First-principles data

formula  case  method  remark  result
CH2C(O)CHCC* fragmentation step giving CCCHCO* + CH2* on an Co(0001) slab  -  RPBE//rev-vdW-DF2  -  barrier height from the adsorbed reactant to the transition state 0.76 eV
the reaction SiBr3I* → SiBr2I* + Br* on Si-terminated Mo3Si(110)  -  rev-vdW-DF2  this method missed its lab check; DFT didn't follow the whole path  barrier height from the adsorbed reactant to the transition state 0.02 eV; Ea,app (from the gas-phase reactant) -0.88 eV
bare RuAl(110) surface  Cl atom (bonded to Al and 2 Ru of the surface) of reacted MoCl5 (split into Cl4Mo (on Al and Ru) and Cl (on Al and Ru)), coverage 1.00 per nm²  PBEsol ΔSCF on r2SCAN+rVV10 geometries  not checked against measurements; other products may be lower  Cl 2p3/2 core-level shift (CLS) from Cl bound to H in gas-phase HCl after conversion to the vacuum scale by adding the adsorbate-free surface's work function -3.54 eV
reaction NO* → N* + O* on Si-terminated ZrSi2(021) (axes c < a < b)  -  RPBE//rev-vdW-DF2  not checked against measurements; the surface itself rearranges  ΔrE for separately adsorbed species -3.15 eV
gaseous SiHFClBr  name: bromochlorofluorosilane  ωB97M-V without VV10//ωB97X-D3(BJ)  -  dipole moment 1.00 D; isotropic static electronic polarizability 8.78 Å3
dissociation of adsorbed Al(CH3)F into adsorbed Al(CH3) and F on the Al/Co-terminated CoAl(110) surface  -  r2SCAN+rVV10//rev-vdW-DF2  the same calculation in rev-vdW-DF2 missed its lab check; the slab's lower magnetic state isn't used  barrier height from the adsorbed reactant to the transition state 0.51 eV
underdense amorphous InGaZnO4 of density 4.75 g/cm³  O atom (bonded to 2 In and 2 Zn; 3.62 Å from the defect) at interstitial H (charge -1; as a hydroxyl; nearest metals Zn at 2.6 Å, In at 2.8 Å, In at 2.8 Å, Zn at 2.9 Å and Zn at 3.1 Å)  r2SCAN  not checked against measurements; a learned potential made the glass; it may ionize in a larger cell; metals trap two of the electrons, and in HSE06 such forms are almost never as stable as charge +1; without the cell's charged background, about 0.2 eV higher per unit of positive charge; with the core hole its sign may differ  initial-state O 1s core-level binding energy shift relative to the O average in the defect-free film 0.15 eV; O 1s binding energy shift in the initial-state approximation, relative to the same atom without the defect -0.09 eV
amorphous SiO2 with 4.1×10¹⁴ OH/cm²  reaction Ru(tmm)(CO)3 → Ru(tmm)(CO)2* + CO (Ru(tmm)(CO)3 = tricarbonyl(trimethylenemethane)ruthenium) at a full inhibitor layer of benzotriazole (bound by benzotriazole + OH* → C6H4N3* + H2O; 2.1 per nm²), 1.45 nm² cell, gas at 10 Pa  transition-state theory on r2SCAN+rVV10  not checked against measurements; an unconfirmed saddle; one patch of a glass that a learned potential made; the slab has a lower form; with estimated vibrations  log10 of the site-normalized net reaction rate in s⁻¹ at 150 °C, with competing channels neglected -18.9; log10 of the site-normalized net reaction rate in s⁻¹ at 250 °C, with competing channels neglected -15.6; log10 of the site-normalized net reaction rate in s⁻¹ at 350 °C, with competing channels neglected -13.4
surface reaction AlHF_ads → AlH_ads + F_ads on single-crystal Mo(110)  -  r2SCAN+rVV10//rev-vdW-DF2  this method puts whole depositions too far uphill  ΔrE for separately adsorbed species 0.68 eV
the aqueous cleavage of the Si-N bond of Si(OH)3-N(CH3)2 (a cluster model of SiCN) by OH⁻  3 further explicit waters, etchant at 1 mol/L, associative path  ωB97M-V/C-PCM//B3LYP-D4  this method missed its lab check  ΔGRC relative to isolated reactants (T = 25 °C) 1.8 kJ/mol; ΔG‡(TS1) relative to separated reactants (Si–O formation + 2 H transfers, 25 °C) 42.2 kJ/mol; ΔG(INT) vs. separated reactants (adduct, 25 °C) -16.9 kJ/mol; G_rel(TS2) at 25 °C (Si–N bond rupture, isolated reactants = 0) -17.1 kJ/mol; relative Gibbs energy of the post-reaction complex (25 °C, separated reactants as zero) -55.9 kJ/mol
reaction Al(dmap)(CH3)2* → Al(dmap)(CH3)* + CH3* on Cu(111)  dmap: 1-dimethylamino-2-propoxide  rev-vdW-DF2  -  transition-state Al–C bond length for the bond being broken 2.59 Å; imaginary frequency of the transition state (magnitude, rigid slab) 123 cm-1; net Bader charge of the adsorbate at the transition state 0.25 e; ΔZPE‡ (forward) 0.00 eV
gaseous MnCp  name: (cyclopentadienyl)manganese  ωB97M-V without VV10//ωB97X-D3(BJ)  -  dipole moment 0.23 D